At the PBEsol level, orthorhombic CrIrCo2 (No. 63) shows a polycrystalline P-wave velocity of 6.143 km s⁻¹, a transverse sound velocity vt of the polycrystalline aggregate of 3.429 km s⁻¹ and a Debye temperature from elastic wave velocities of 507.5 K.
At the PBEsol level, hexagonal MnCuGa (No. 187) shows a polycrystalline P-wave velocity of 5.292 km s⁻¹, a transverse sound velocity vt of the polycrystalline aggregate of 2.965 km s⁻¹ and a Debye temperature from elastic wave velocities of 420.6 K.
At the r²SCAN level, NaCl-type SnTe shows a polycrystalline P-wave velocity of 3.648 km s⁻¹, a transverse sound velocity vt of the polycrystalline aggregate of 2.183 km s⁻¹ and a Debye temperature from elastic wave velocities of 225.7 K. As measured, it has a longitudinal speed of sound of 3005 m/s, a transverse speed of sound of 1838 m/s and a Debye temperature of 150 K (rock salt, 300 K).
At the PBEsol level, monoclinic Fe2IrRh6 (No. 12) shows a polycrystalline P-wave velocity of 5.875 km s⁻¹, a transverse sound velocity vt of the polycrystalline aggregate of 3.201 km s⁻¹ and a Debye temperature from elastic wave velocities of 450.2 K.
At the PBEsol level, Ni4Co8Pd3Pt (P3m1) shows a polycrystalline P-wave velocity of 5.748 km s⁻¹, a transverse sound velocity vt of the polycrystalline aggregate of 3.012 km s⁻¹ and a Debye temperature from elastic wave velocities of 441.9 K.
At the MACE-MPA-0 (machine-learned potential) level, cubic RhNiCuGa (No. 216) shows a polycrystalline P-wave velocity of 4.948 km s⁻¹, a transverse sound velocity vt of the polycrystalline aggregate of 2.125 km s⁻¹ and a Debye temperature from elastic wave velocities of 306.1 K.
According to PET-OMat-S (machine-learned potential), cubic VCrRuGa (No. 216) has a polycrystalline P-wave velocity of 5.810 km s⁻¹, a transverse sound velocity vt of the polycrystalline aggregate of 3.149 km s⁻¹ and a Debye temperature from elastic wave velocities of 438.9 K.
At the MACE-MPA-0 (machine-learned potential) level, monoclinic InAl3GaBP6 (No. 8) shows a polycrystalline P-wave velocity of 6.667 km s⁻¹, a transverse sound velocity vt of the polycrystalline aggregate of 3.544 km s⁻¹ and a Debye temperature from elastic wave velocities of 433.0 K.
At the PET-OMAD-S (machine-learned potential) level, cubic VMo (No. 227) shows a polycrystalline P-wave velocity of 5.804 km s⁻¹, a transverse sound velocity vt of the polycrystalline aggregate of 2.564 km s⁻¹ and a Debye temperature from elastic wave velocities of 356.7 K.
At the PBEsol level, tetragonal Mg2YSc3Pd6 (No. 107) shows a polycrystalline P-wave velocity of 4.676 km s⁻¹, a transverse sound velocity vt of the polycrystalline aggregate of 2.226 km s⁻¹ and a Debye temperature from elastic wave velocities of 287.5 K.
According to PBEsol, WCo2Ni (I-4m2) has a polycrystalline P-wave velocity of 5.949 km s⁻¹, a transverse sound velocity vt of the polycrystalline aggregate of 3.187 km s⁻¹ and a Debye temperature from elastic wave velocities of 471.5 K.
According to PET-OMAD-S (machine-learned potential), cubic TiAuAl (No. 216) has a polycrystalline P-wave velocity of 5.189 km s⁻¹, a transverse sound velocity vt of the polycrystalline aggregate of 2.817 km s⁻¹ and a Debye temperature from elastic wave velocities of 354.4 K.
At the SevenNet-l3i5 (machine-learned potential) level, MgPtZn (F-43m) shows a polycrystalline P-wave velocity of 3.642 km s⁻¹, a transverse sound velocity vt of the polycrystalline aggregate of 1.172 km s⁻¹ and a Debye temperature from elastic wave velocities of 148.6 K.
According to PBEsol, CaO has a polycrystalline P-wave velocity of 8.046 km s⁻¹, a transverse sound velocity vt of the polycrystalline aggregate of 4.830 km s⁻¹ and a Debye temperature from elastic wave velocities of 667.4 K. In the lab, CaO (Fm-3m) shows a longitudinal speed of sound of 8.12 km/s (rock salt, polycrystal), a transverse speed of sound of 4.932 km/s (rock salt, 298 K, Hill average of single-crystal constants, ultrasonic pulse) and a Debye temperature of 654 K (lime, polycrystal, 298 K, from elastic constants, 98% dense).
According to PET-MAD-S 1.6 (machine-learned potential), Sc3Sn (Pm-3m) has a polycrystalline P-wave velocity of 4.832 km s⁻¹, a transverse sound velocity vt of the polycrystalline aggregate of 2.603 km s⁻¹ and a Debye temperature from elastic wave velocities of 305.0 K.
At the PBEsol level, monoclinic Mn3CoIr2Si6 (No. 12) shows a polycrystalline P-wave velocity of 6.388 km s⁻¹, a transverse sound velocity vt of the polycrystalline aggregate of 3.187 km s⁻¹ and a Debye temperature from elastic wave velocities of 473.2 K.